C6H13O3P (P21/m) | r2SCAN+rVV10 | mean Bader charge (C) -0.09 e | mean Bader charge (H) 0.11 e | mean Bader charge (P) 3.63 e | mean Bader charge (O) -1.49 e